Computed values

Sm3Er3Tl2 (Im-3m)
functional: PBEsol, quasi-harmonic to first order
αL (directional mean, 300 K, PBEsol): 14.0 ppm/K
linear thermal expansivity α averaged from 300 K to 1000 K using the PBEsol functional: 14.3 ppm/K
average Grüneisen parameter at 300 K (PBEsol): 1.41
isochoric thermal pressure coefficient at 300 K calculated with the PBEsol functional: 2.19 MPa/K

intermetallic LaMg2Al (F-43m, no. 216)
functional: r2SCAN
density: 3.67 g/cm3
energy above the convex hull of competing phases: 75 meV atom⁻¹
cohesion energy: 2.95 eV atom⁻¹
electronic density of states at the Fermi level N(EF): 0.27 per eV per atom